PET-MAD-S 1.6 (machine-learned potential) predicts that K2NaZnF6 in I4/m (remark: doubtful) has a lowest zone-centre optic mode frequency (negative when imaginary) of 21.02 cm-1. PBEsol predicts that GaNiRu$_2$Zr$_4$ in R-3m, #166 has a density of states within about 0.2 eV of the Fermi energy of 0.796 states/eV per atom. PET-OMat-S (machine-learned potential) predicts that O$_8$SbTi$_3$Zn$_2$ in R-3m, #166 (constrained to the Zn$_2$SbNi$_3$O$_8$ lattice) has a bulk modulus of 193 GPa. HSE06+D3 gives As$_2$CuO$_6$ in P-1, #2 a largest atomic spin magnetic moment of 0.723 Bohr magnetons.